crystal & case & theory & remark & result \\
\hline
a C dangling bond (backed by three Si) near the interface of SiO2 on the polar faces of 4H-SiC & 0.8 Å into the 4H-SiC from interface 2, the C face, (000-1), of 4H-SiC against SiO2, total charge 0, reaction: C-H + HCl → C-Cl + H2 & r²SCAN+rVV10 & one path at one site in one model; an end point may not be fully relaxed; the reactants have a lower arrangement; the products have a lower arrangement; not checked against measurements & reaction energy (final less initial state) 4.44 eV \\
clean Au(111) & surface Au atom (bonded to 9 Au, and to C of the adsorbate; 0.2 Å above the adsorbate-free surface's top heavy atom) beside the adsorbed product of the step AlMe3 → AlMe2* + Me*, coverage = 0.86/nm2 & r²SCAN on r²SCAN+rVV10 geometries & the real surface's full reconstruction is left out; the product may have lower forms & Bader charge of Au (ground state) 0.05 e; Bader charge of Au (with the core hole, counting its charge) 0.36 e \\